PH3 adsorption on TiN(111) carrying a complete F overlayer in the positions of the next N plane (non-dissociative adsorption, θ = 1.08 nm⁻²) was studied in r2SCAN+rVV10 (remark: an idealized termination), where its smallest interatomic distance between non-bonded adsorbate P and surface F atoms equals 3.08 Å and its largest adsorption-induced change in P-H bond length equals 0.001 Å.